Simulation summary

compound	case	theory	mean Hg-I bond length [Å]	shortest intermolecular I-I contact [Å]	shortest intermolecular Hg-I contact [Å]
HgI₂ (solid)	molecular crystal, space group Cmc21, 2 formula units per primitive cell	rev-vdW-DF2	2.702	3.86	3.43